DFT results

formula & symmetry & system & theory & remark & result \\
\hline
monolayer α-In2Se3-type Ga2S2Se whose planes run S, Ga, S, Ga, Se from the bottom & - & relaxed starting from the polar arrangement, bottom metal 4-fold, top metal 6-fold coordinated & HSE06 on r2SCAN+rVV10 geometries & not checked against measurements & VBM at Γ relative to the vacuum level above -6.603 eV; Γ-point CB edge position vs. top vacuum level -4.755 eV \\
wurtzite Al0.67Sc0.33N(0001) capacitor with short-circuited Pt(111) electrodes & - & t = 8 cation planes, chain-ordered alloy with zigzag chains of the less abundant cation, fcc Pt lattice-matched to the film by strain, abrupt single-domain model, 1 ML Nb replacing the outermost electrode plane at the top interface, P away from the top interface & LDA on r2SCAN+rVV10 geometries & not checked against measurements; an electrode reconstructed & E_⊥ in the film (normal to the film plane, negative if opposing P) 7.5 MV/cm \\
hydroxylated α-Al2O3(0001) surface with 15.3 bridging OH groups per nm² & - & band of the umbrella of CH3 bonded to Al (2 modes per cell) at the reacting site after the step O-SiMe3* + AlMe3 → O-AlMe2* + SiMe4 (earlier: SiMe3(NMe2) binds at O-H and loses NMe2 as HNMe2), 1.4 nm² per periodic cell & r2SCAN+rVV10 & such values missed their lab check in r2SCAN+rVV10; the product may have lower forms & intensity-weighted band center in the harmonic approximation 1214 1/cm; harmonic wavenumber after deuteration (H → D) 948 1/cm \\
Re monomer on Al(111) & - & - & r2SCAN+rVV10 & this method missed its lab check on metal adatoms; the adatom is metastable, as it's lower once it enters or rearranges the surface; functionals disagree on its spin & adatom binding energy relative to the free atom (negative = bound) -4.120 eV \\
zinc-blende GaP & F-43m & Hg on Ga's site, charge 0, spin 1/2, about Cs symmetry, nucleus: P with 3 Ga at 2.32 to 2.35 Å and 1 Hg at 2.48 Å, 4.05 Å from the atom with the most spin, mean of 2 alike & PBEsol on HSE06 geometries & probably depends on the cell's size; sensitive to the k-mesh & integrated spin magnetization in the atom's Voronoi volume 0.040 electrons \\
intermediate in the aqueous cleavage of the Si-O bond of Si(OSiH3)3-OH (a cluster model of SiO2) by F⁻ with NH4⁺ & - & 3 further explicit waters, etchant at 1 mol/L, its parts already together, associative path; at this point: adduct & B3LYP-D4/C-PCM & - & r(Si–O_leaving) 1.685 Å; length of the new Si-F bond 1.723 Å; angle subtended at the central atom by the added group and the leaving group 87 degrees \\
amorphous In-Ga-Zn oxide (In:Ga:Zn = 2:1:2) & - & O atom (bonded to 1 Ga and 2 Zn at 1.91 to 1.97 Å), defect-free, quenched sample 6 & r2SCAN & such values missed their lab check; a learned potential made the glass & ¹⁷O quadrupolar coupling constant C_Q -1.88 MHz; EFG asymmetry parameter η 0.41 \\
bare TiN(100) surface & - & one impact of a neutral 35 eV Ar atom, normal incidence, impact line 1.08 Å from a top N atom and 1.12 Å from a Ti atom 0.2 Å below the top, slab at 0 K & r2SCAN molecular dynamics & one trajectory, not a mean & kinetic energy of the remaining atoms at the end of the simulation (437 fs) 6.45 eV; increase in potential energy at the end of the 437 fs run 8.40 eV; heat carried away to the surrounding material via damping during the entire 437 fs simulation 15.25 eV \\
elementary step cyclo[CH2CH2CH2CHCH]* → cyclo[CH2CH2CHCHCH]* + H* on NiSi(010) with mixed Ni/Si termination (lattice setting b < a < c) & - & - & optB88-vdW//rev-vdW-DF2 & not checked against measurements & reaction energy with each species adsorbed separately 0.30 eV \\
interstitial H in amorphous In-Ga-Zn oxide (In:Ga:Zn = 1:1:4) & - & mean over samples & HSE06 (relaxed in HSE06) + transition-state theory with r2SCAN prefactors & a learned potential made the glass; the activation energy is too high, to judge by measurements & log10 D (cm²/s) at 100 °C, E_F at the CBM, with trapping in charge state -1 -16.5; log10 D (cm²/s) at 200 °C, E_F at the CBM, with trapping in charge state -1 -13.3 \\
amorphous Ga-Zn oxide (Ga:Zn = 5:1) & - & Zn atom (bonded to 4 O; to 5 O without the defect; 3.85 Å from the defect) at an O vacancy holding two H (charge +2; as one H on metal and a hydroxyl; the missing O was bonded to 3 Ga; nearest metals Ga at 1.6 Å, Ga at 2.6 Å, Ga at 3.0 Å, Ga at 3.3 Å and Ga at 3.3 Å) & LAK on r2SCAN geometries & such values missed their lab check; a learned potential made the glass & C_Q(⁶⁷Zn) -11.7 MHz \\
α-cristobalite SiO2(101) slab bearing 4.9 single silanols (≡Si-OH) per square nanometer of surface & - & band of the antisymmetric C-H stretch of CH3 bonded to C (2 modes per cell) at the reacting site after the step O-MoCl4* + AlEt3 → O-MoEtCl3* + AlEt2Cl (earlier: MoCl5 binds at O-H and loses Cl as HCl), 1.6 nm² per periodic cell & PBEsol & not checked against measurements; another conformer than in r2SCAN+rVV10; the product may have lower forms & infrared intensity per cell for polarization perpendicular to the surface 1.5 km/mol \\
reactant complex of the gas-phase ligand exchange Ru(acac)2(CO)2 + AlCl3 → Ru(acac)Cl(CO)2 + Al(acac)Cl2 & - & singlet; acac: acetylacetonate & r2SCAN-D4//ωB97X-D3(BJ) & not checked against measurements & 298 K enthalpy referenced to the isolated reactants -129.5 kJ/mol \\
acid-promoted hydrolysis of the Hf–N linkage in HfF3-NH2, a molecular model of surface-oxidised hafnium nitride, by H3O⁺ in the aqueous phase & - & microsolvated by 3 additional H2O, c(etchant) = 1 mol/L, bond hydrolysis & ωB97M-V/SMD//B3LYP-D4 & this method missed its lab check; the metal has fewer neighbors than in many solids, so may react far more easily than its film; the metal may hold too few waters; ωB97M-V's barriers on metals are below measured ones & free energy of activation ΔG_act (25 °C, max. rise from reactants or any prior minimum) 43.3 kJ/mol; base-10 logarithm of the per-bond Eyring rate in s⁻¹ at 25 °C and an etchant concentration of 1 mol L⁻¹ 5.2 \\
a regular O atom near the interface of Al2O3 on cation-terminated In0.5Ga0.5As(001) & - & 1.2 Å into the amorphous Al2O3 from interface 1, the upper cation-terminated (001) face of In0.5Ga0.5As against Al2O3, total charge +1, reaction: H in a bond of the channel → H on the interface's O & HISS & one path at one site in one model; the bonds that change differ from those named; not checked against measurements & E_TS − E_IS 1.46 eV; reverse activation energy 1.87 eV; energy difference between final and initial states, E_f − E_i -0.41 eV \\
c-boron nitride & - & nearest-neighbor C_B–V_N pair, charge +1, spin 1/2, about C3v symmetry, nucleus: C with 3 N at 1.47 Å, part of the defect and with the most spin & DD-PBE0 on HSE06 geometries & - & A_iso(¹³C) 394 MHz; axial component b of the carbon-13 hyperfine tensor (A∥ = a + 2b) 62.8 MHz; integrated spin magnetization in the atom's Voronoi volume 0.557 electrons \\
a-In–Ga–Zn–O with cation ratio In:Ga:Zn = 2:3:1 & - & O atom (bonded to 2 In, 1 Ga and 1 Zn at 2.02 to 2.21 Å), non-defective cell, melt-quench realization 3 & HSE06 on r2SCAN geometries & such values missed their lab check; a learned potential made the glass & ¹⁷O quadrupolar coupling constant C_Q -2.19 MHz \\
amorphous In-Zn oxide (In:Zn = 1:1) & - & O atom (bonded to 2 In and 2 Zn; 3.30 Å from the defect) at an O vacancy (charge +2; the missing O was bonded to 2 In and 2 Zn; nearest metals In at 2.4 Å, In at 2.7 Å, Zn at 2.7 Å, Zn at 2.7 Å and Zn at 2.7 Å) & r2SCAN & such values missed their lab check; a learned potential made the glass & ¹⁷O quadrupolar coupling constant C_Q -1.68 MHz; EFG asymmetry parameter η 0.51 \\
Ni substituting for Ru at the Σ9 (221)[1-10] symmetric tilt grain boundary in CsCl-type RuAl & - & site of lowest segregation energy, one solute atom per 0.80 nm² & r2SCAN & - & distance between the nickel solute and its closest aluminum neighbor 2.31 Å; distance between the nickel solute and its closest ruthenium neighbor 2.86 Å; Bader charge of the Ni solute -1.31 e; atomic volume of the Ni solute (Voronoi) 13.2 Å3 \\
Sb monomer on Pt(100) & - & - & PBEsol & not checked against measurements & adatom binding energy relative to the free atom (negative = bound) -6.150 eV \\
cleavage of the Ge–H bond in the SiGe cluster model Ge(GeH3)(SiH3)2-H by aqueous F⁻ & - & reactants plus 3 explicit H2O, etchant conc. 1 M, direct non-adduct route & ωB97M-V/SMD//B3LYP-D4 & this method missed its lab check; ωB97M-V's barriers for Ge and SiGe are far above those from measured etch rates & free energy of activation ΔG_act (25 °C, max. rise from reactants or any prior minimum) 181.4 kJ/mol; base-10 logarithm of the per-bond Eyring rate in s⁻¹ at 25 °C and an etchant concentration of 1 mol L⁻¹ -19.0; dilute-limit log k at 25 °C (k = second-order Eyring rate constant per bond in M⁻¹ s⁻¹) -19.0 \\
amorphous indium gallium oxide with an atomic In:Ga ratio of 1:5 & - & O atom (bonded to 3 Ga; 2.67 Å from the defect) at an O vacancy holding one H (charge -1; as H on metal; the missing O was bonded to 1 In and 2 Ga; nearest metals Ga at 1.4 Å, Ga at 1.6 Å, In at 2.4 Å, Ga at 2.9 Å and Ga at 3.4 Å) & HSE06 on r2SCAN geometries & such values missed their lab check; a learned potential made the glass; metals trap two of the electrons, and in HSE06 such forms are almost never as stable as charge +1 & ¹⁷O quadrupolar coupling constant C_Q 5.81 MHz \\
Ba-substituted m-phase Hf0.5Zr0.5O2 (P21/c) with a Ba cation fraction of 3.12% and a compensating O-vacancy fraction of 1.56% & - & polar-phase (001) in-plane lattice, ε_∥ = +2%, this phase in its lowest-energy epitaxial orientation, single quasirandom Zr16Hf15BaO63 supercell & HSE06 on r2SCAN+rVV10 geometries & not checked against measurements & energy above the polar Pca2_1 film -73.4 meV per formula unit \\
platinum cobalt oxide & R-3m, rhombohedral & brittle cleavage parallel to the (0001) crystallographic plane, delafossite, cut across layers 2.00 Å apart, O termination opposite Pt termination & r2SCAN & r2SCAN probably overstates the clean faces' magnetism & rigid-body separation energy E_sep at a crack opening of 0.15 Å 0.287 J m⁻²; rigid-body separation energy E_sep at a crack opening of 0.3 Å 0.895 J m⁻²; rigid-body separation energy E_sep at a crack opening of 0.36 Å 1.170 J m⁻²; rigid-body separation energy E_sep at a crack opening of 0.45 Å 1.580 J m⁻²; rigid-body separation energy E_sep at a crack opening of 0.6 Å 2.222 J m⁻²; rigid-body separation energy E_sep at a crack opening of 0.8 Å 2.916 J m⁻² \\
one Li atom adsorbed on 4% biaxially tensile-strained free-standing monolayer h-BN with a single B vacancy & - & - & RPBE on r2SCAN+rVV10 geometries & the same calculation in r2SCAN+rVV10 missed its lab check & adsorption energy at the most stable site, relative to the isolated atom (positive = bound) 4.81 eV; energy at the top of the pass-through barrier, relative to the atom far from the sheet -3.82 eV; energy at the most stable site relative to an adatom on the pristine sheet -4.87 eV; energy of the penetration transition state referenced to the adatom on the pristine sheet -3.87 eV \\
anatase TiO2 with 4 Ti replaced by Sb and 1 Ti vacancy per 12 f.u. & - & lowest-energy config. found, stress σ = 0, s.g. P1, ideal anatase axes a ≤ b & LDA & not checked against measurements; includes local shifts around the defects & average a-axis polar displacement of titanium atoms 0.018 Å; mean Ti polar displacement along the b axis 0.021 Å; mean Ti polar displacement along the c axis 0.003 Å; ionic polarisation using formal charges 2.9 μC/cm² \\
amorphous In-Zn oxide (In:Zn = 1:2) & - & In atom (bonded to 6 O; 2.64 Å from the defect) at interstitial H (charge +1; as a hydroxyl; nearest metals Zn at 2.3 Å, Zn at 2.5 Å, Zn at 2.5 Å, In at 2.6 Å and Zn at 2.7 Å) & r2SCAN & such values missed their lab check, which had only other elements; a learned potential made the glass & indium-115 quadrupolar coupling C_Q -318 MHz; EFG asymmetry parameter η 0.17 \\
beta-gallium oxide & C2/m, monoclinic & nearest-neighbor N_O–H_i pair, O sublattice position coordinated by 3 Ga atoms, mean separation 1.87 Å, total spin magnetization 1 μB (charge state +1), 0 μB (charge state 0), metastable state of the 0 defect & r2SCAN & one charge is never the lowest (negative U); the host also self-traps holes; such barriers missed their lab check, and real ones can be far lower & classical hole capture barrier at charge 0 from the configuration coordinate diagram 0.18 eV; Marcus barrier for hole capture in charge state 0 0.15 eV \\
substitutional cerium at the Hf site in the 180° polarization domain wall lying on (100) in Pca2_1 HfO2 & - & tetragonal distortion reversed and polar layers not offset, charge 0, defect at fractional (0, 0, 0) of the non-polar parent cell, areal density one defect per 51 Å² of wall & HSE06 on r2SCAN+rVV10 geometries & not checked against measurements & defect–domain-wall binding energy (positive = attractive) 0.265 eV; magnitude of the defect energy difference between the two domains 0.003 eV \\
A-type lanthanum oxide & - & Co_La & r2SCAN & - & closest cobalt–oxygen distance, charge state +4 1.78 Å; distance of the Co atom from the lattice site, charge +4 0.77 Å; closest cobalt–oxygen distance, charge state +3 1.79 Å; distance of the Co atom from the lattice site, charge +3 0.76 Å; closest cobalt–oxygen distance, charge state +1 1.79 Å; distance of the Co atom from the lattice site, charge +1 0.82 Å \\
aq. Br2 oxidation of InCl2(H2O)-SbH2 (In-Sb bond, InSb cluster model) & - & 1 M etchant, +3 explicit H2O, multi-step oxidation & ωB97M-V/SMD//B3LYP-D4 & this method missed its lab check; no saddle was found, so a constrained structure stands in for it; includes the metal's uptake of water; the metal may hold too few waters & electronic energy of the first transition state relative to the separated reactants (Sb-Br forms and Br-Br breaks) -45.4 kJ/mol \\
reaction Ni(CH2CHCH)* → Ni* + CH2CHCH* on Al-terminated Ni2Al3(10-11) & - & - & RPBE//rev-vdW-DF2 & this method puts whole depositions too far uphill & reaction energy with each species adsorbed separately 0.14 eV \\